LiLa2FeO6 [R-3], Cd substituting for Li, 1 in 4 by PBEsol (remark: not the ground state) → total magnetic moment per cell 11 μ_B, maximum local spin moment 2.118 μ_B
TlTaSe3 [Pnma, no. 62], (010) slab, thickness t = 5.4 Å by HSE12 → calculated energy gap 2.0 eV
TiHfCN [Pmm2, no. 25], neutral Ti_Hf (next to 2 C and 4 N), 32-atom cell, μi = μi(pure element) by r2SCAN → defect formation enthalpy ΔHf 0.3 eV
AgAuSn2Sb2 [P-4m2, no. 115] by PBEsol → volume per atom 25 Å3/atom